DFT results

Q: What does r²SCAN-D4//PBE0-D3(BJ) give for the gas-phase reaction AlCl(NMe2)2 → Al(NMe2)2 + Cl (remark: not checked against measurements)?
A: The reaction enthalpy for bond cleavage at 298 K is 498.1 kJ/mol.

Task: estimate the CCSD(T)//PBE0-D3(BJ) result for the gas-phase reaction ZnMe(iPr) → ZnMe + iPr (remark: the same calculation in ωB97M-V missed its lab check).
Answer: reaction enthalpy for bond cleavage at 298 K 279.7 kJ/mol

Q: What does ωB97M-V//PBE0-D3(BJ) give for the gas-phase reaction MnF3 → MnF2 + F?
A: The reaction enthalpy for bond cleavage at 298 K is 308.7 kJ/mol, the Gibbs free energy change of the reaction at 298 K and 1 bar is 274 kJ/mol, the Gibbs free energy change of the reaction at 500 K and 1 bar is 251 kJ/mol and the Gibbs free energy change of the reaction at 700 K and 1 bar is 228 kJ/mol.

Q: What does ωB97M-V//PBE0-D3(BJ) give for the gas-phase reaction Hf(CH2tBu)(NMe2)3 → Hf(NMe2)3 + CH2tBu (remark: not checked against measurements)?
A: The reaction enthalpy for bond cleavage at 298 K is 328.6 kJ/mol, the Gibbs free energy change of the reaction at 298 K and 1 bar is 268 kJ/mol, the Gibbs free energy change of the reaction at 500 K and 1 bar is 225 kJ/mol and the Gibbs free energy change of the reaction at 700 K and 1 bar is 183 kJ/mol.

Task: estimate the ωB97M(2)//PBE0-D3(BJ) result for the gas-phase reaction B(NMe2)2(OiPr) → B(NMe2)2 + OiPr (remark: not checked against measurements).
Answer: reaction enthalpy for bond cleavage at 298 K 540.1 kJ/mol

Q: What does r²SCAN-D4//PBE0-D3(BJ) give for the gas-phase reaction Hf(NMe2)(OiPr)3 → Hf(NMe2)(OiPr)2 + OiPr (remark: not checked against measurements)?
A: The reaction enthalpy for bond cleavage at 298 K is 473.1 kJ/mol.

Task: estimate the ωB97M-V//PBE0-D3(BJ) result for the gas-phase reaction Rh(thd)3 → Rh(thd)2 + thd (thd: 2,2,6,6-tetramethyl-3,5-heptanedionato) (remark: not checked against measurements).
Answer: reaction enthalpy for bond cleavage at 298 K 307.3 kJ/mol, Gibbs free energy change of the reaction at 298 K and 1 bar 229 kJ/mol, Gibbs free energy change of the reaction at 500 K and 1 bar 175 kJ/mol and Gibbs free energy change of the reaction at 700 K and 1 bar 121 kJ/mol

Q: What does PBE0-D3(BJ) give for the gas-phase reaction TaF2(OH)3 → TaF(OH)3 + F?
A: The reaction enthalpy for bond cleavage at 298 K is 578.5 kJ/mol and the ΔS(298 K, 1 bar) for the reaction is 168 J/(mol K).

Q: What does ωB97M-V//PBE0-D3(BJ) give for the gas-phase reaction NiCl2 → NiCl + Cl?
A: The reaction enthalpy for bond cleavage at 298 K is 360.4 kJ/mol, the Gibbs free energy change of the reaction at 298 K and 1 bar is 324 kJ/mol, the Gibbs free energy change of the reaction at 500 K and 1 bar is 297 kJ/mol and the Gibbs free energy change of the reaction at 700 K and 1 bar is 271 kJ/mol.

Task: estimate the CCSD(T)//PBE0-D3(BJ) result for the gas-phase reaction IrCp(cod) → Ir(cod) + Cp (cod: 1,5-cyclooctadiene) (remark: not checked against measurements).
Answer: reaction enthalpy for bond cleavage at 298 K 484.0 kJ/mol

Task: estimate the r²SCAN-D4//PBE0-D3(BJ) result for the gas-phase reaction TaF4I → TaF4 + I.
Answer: reaction enthalpy for bond cleavage at 298 K 269.3 kJ/mol

Task: estimate the ωB97M(2)//PBE0-D3(BJ) result for the gas-phase reaction Ti(OMe)3(OEt) → Ti(OMe)2(OEt) + OMe (remark: not checked against measurements).
Answer: reaction enthalpy for bond cleavage at 298 K 391.5 kJ/mol